compound, space group, system, theory, remark, specific surface energy [J/m^2]
Th5Sn3 intermetallic, No. 140, (100) surface, PBE, perhaps lowered by a distortion, 1.0
IrB, P63/mmc, "(10-11) surface, another cut", PBE, -, 2.0
LaCu2 intermetallic, No. 191, (10-12) surface, PBE, -, 1.0
NaPd3H2 (sodium palladium hydride), No. 164, (10-10) surface, r2SCAN+rVV10, perhaps lowered by a distortion, 0.8
LaRhPb intermetallic, No. 189, (20-21) surface, PBE, -, 0.8
PbHfO4 (lead hafnium oxide), No. 113, (100) surface, r2SCAN+rVV10, -, 1.5
GeIrS, No. 29, (100) surface, r2SCAN+rVV10, -, 0.9
RhIrO3, P21/c, (102) surface, r2SCAN, -, 1.6
LaRhSi (lanthanum rhodium silicide), No. 198, (110) surface, r2SCAN+rVV10, -, 1.6
LaPt4In intermetallic, No. 216, (100) surface, r2SCAN+rVV10, perhaps lowered by a distortion, 1.5
ordered W0.25Mo1.75N3, No. 5, (13-1) surface, r2SCAN, -, 2.6
ThSbCl, P4/nmm, "(001) surface, another cut", r2SCAN+D4, -, 0.8
SrCaPt intermetallic, No. 216, (331) surface, r2SCAN+rVV10, -, 0.7
LaIr2Al2, P4/nmm, (001) surface, r2SCAN, -, 1.5
NaSr2Pd2 intermetallic, No. 71, (001) surface, r2SCAN, -, 0.6
RePt, Pmma, (100) surface, PBE, -, 2.2